Calculated properties

Zn2SiGeAs4 (Ama2) / SevenNet-l3i5 (machine-learned potential) / V/N 23.1 Å³ per atom
ordered Sn0.1875Ge0.4375Si0.375 (Cm), P(Ge) (site 2 of 7), 1/14 substitution / MACE-MPA-0 (machine-learned potential) / energy of substitution -0.15 eV
CrIrSc2O8 (Cmmm) / HISS / maximum local spin moment 1.128 Bohr magnetons
FeMnBaAs2(1 0 0) surface (I-4m2), film thickness 7.9 Å / PBEsol (remark: doubtful) / magnetic moment 0.62 μB per atom
AlKSe2 (C2/c) / r2SCAN / median of the energy distribution of optical transitions 6.861 eV
PaCl4 (I41/amd), (001) surface, 11.2 Å film / HSE06 / ionisation energy 6.14 eV
AuSnAs (C2), (100) surface, 16.7 Å film / r2SCAN / γ_surf 0.51 J/m²
PdFe2Ti3(1 1 0) surface (P4/mmm), film thickness 6.1 Å / HSE06 / mean density of states in a window of roughly ±0.2 eV centred on E_F 0.628 states/eV per atom
Al2Ga12CN13 (C2) / r2SCAN (remark: doubtful: the moment doesn't fit the electron count, so bands are partly filled on this k-mesh) / maximum local spin moment 0.313 Bohr magnetons
Bi2Ba2S5 (C2/m), neutral Va(S) (site 2 of 3), periodic cell with 36 atoms / r2SCAN / displacement d_max of the most displaced host atom 0.631 Å
Co4Fe (P-3m1) / PBEsol / speed of sound (shear waves, polycrystal) 3.001 km s⁻¹ / Debye temperature from elastic constants 457.2 K
Tl2ScRbI6 (R3), Pb(Tl) (site 1 of 2), 1/6 substitution / MS0 (remark: doubtful) / total magnetization of the cell 1.004 Bohr magnetons
Ca2Pd3Au (R-3m), neutral Ca vacancy, 24-atom cell, from the pure elements / rMS-RPBEl / defect formation enthalpy ΔH_f 1.84 eV
wurtzite zinc monoselenide (P63mc), Ru(Zn), 1/18 substitution / r2SCAN / cell length a 3.993 Å / c-axis length 6.602 Å / doped-site bond distance d_avg, averaged over the 4 nearest neighbours 2.467 Å / change in cell volume per atom 0.153 %
PdNbSi(1 1 0) surface (Pnma), film thickness 4.9 Å / r2SCAN / mean density of states in a window of roughly ±0.2 eV centred on E_F 0.640 states/eV per atom
Pd5Pt(0 1 0) surface (C2/m), film thickness 8.2 Å / r2SCAN / average nearest-neighbour interatomic distance 2.686 Å / z_max − z_min of the slab's atomic positions 6.763 Å / minimum interatomic distance 2.681 Å
MgLuNO (P4/mmm) / HISS / bulk modulus K 178 GPa
AlSc2Y (P4/mmm), neutral Al(Y), 32-atom cell, chemical potentials of the pure elements / r2SCAN+rVV10 / defect formation enthalpy ΔH_f -0.16 eV
NbTaK2O6 (Imm2) / r2SCAN / V/N 12.9 Å³ per atom
Fe12Ga2SiGe (I4/mmm) / PBEsol / magnetic moment 1.37 μB per atom
Pd4Pt5Ru(1 0 1) surface (P4/mmm), film thickness 10.8 Å / vdW-DF (remark: doubtful: it includes the strain energy of another functional's geometry) / γ_surf 1.72 J/m²
tetragonal H4NI, neutral Va(I), periodic cell with 48 atoms / HSE06+D3 / average displacement of first-nearest-neighbor atoms away from the defect site -0.090 Å / displacement d_max of the most displaced host atom 0.145 Å
AlNiHf(10-10) surface (P-62m), film thickness 11.8 Å / r2SCAN / vacuum work function 3.96 eV
Al5Ga2Ca2 (P4/mmm) / r2SCAN+SOC / mean density of states in a window of roughly ±0.4 eV centred on E_F 0.305 states/eV per atom